First-principles data

compound & symmetry & case & lab value & functional & remark & hole mass (harmonic mean over directions) [m_e] \\
\hline
B3N2P & Cm & +2.4% uniaxial strain along [010], other dimensions held & - & LDA & - & 0.538 \\
zinc-blende copper(I) bromide & - & +2% equibiaxial strain in (111), other strain components zero & unstrained CuBr (F-43m): hole mass = 1.4 m_e (from emission band temperature shift, exciton-electron collision emission) & GFN1-xTB (tight binding) & doubtful & 2.353 \\
YLuSi$_2$O$_7$ & C2, no. 5 & +1.6% equibiaxial strain in (001), other strain components zero & - & vdW-DF2 & doubtful & 2.622 \\
cubic perovskite SZO & - & at p = 7.5 GPa & - & PBEsol & doubtful & 1.171 \\